Computed values

With r2SCAN+U, we obtain for CeMoO4 in C2/c a net magnetic moment μ of 0.3 μB per atom.
With DFT (r2SCAN), we obtain for orthorhombic La1 Ni3 Rh2 in Cmmm a shear modulus of 68 GPa and a Young's modulus E of 180 GPa.
With evGW0 from r2SCAN, we obtain for Ba6Si2O in P21/c a smallest direct gap from eigenvalue self-consistent GW0 of 0.27 eV.
Calculations on the (010) facet of monoclinic O4 Rb2 Zn3 in C2/c with DFT (r2SCAN) yield a surface energy of 0.5 J/m².
Calculations on triclinic Ca1 La1 O6 Sb1 Sr1 in P1̄ with DFT (r2SCAN) yield a density ρ of 5.52 g cm⁻³, an energy relative to the most stable decomposition products of 51 meV/atom and a cohesive energy E_c of 5.58 eV/atom.
With r2SCAN with independent particles and G0W0's gap, at 589 nm, we obtain for defect chalcopyrite MnGa₂Se₄ (gap: G0W0, wavelength: 589, thickness: 500) a refractive index at 589 nm (for photon energies below the direct gap) of 2.60 and a birefringence Δn at 589 nm for a photon energy below the direct gap of 0.009.
With DFT (r2SCAN), we obtain for hexagonal Al3 Au1 Pa2 in P6₃/mmc a bulk modulus B of 113 GPa.
With the study of adsorption in BEEF-vdW (on RPBE's structures), we obtain for the (130) facet of orthorhombic C1 Ga1 V3 in Cmcm a BEEF-vdW ensemble standard deviation of the CO adsorption energy of 0.22 eV.